Si(110), with one H on each top Si atom versus amorphous SiO2 with 4.1 OH per nm², initial uptake of methylsilane with no inhibitor, P$_{prec}$ = 10 Pa / transition-state theory on optB88-vdW//r²SCAN+rVV10 (no better than guessing on published processes) (remark: r2SCAN+rVV10 missed its lab check on sticking probabilities; first steps on ideal surfaces, not a film's selectivity; one patch of a glass that a learned potential made; the slab has a lower form; this approach missed its lab check on selectivity; uptake on H-terminated Si(110) may be too low) / log10 of the uptake rate on H-terminated Si(110) over that on SiO2 (400 °C): -9.1 / log10 of the uptake rate on H-terminated Si(110) over that on SiO2 (500 °C): -7.7 / log10 of the uptake rate on H-terminated Si(110) over that on SiO2 (600 °C): -6.6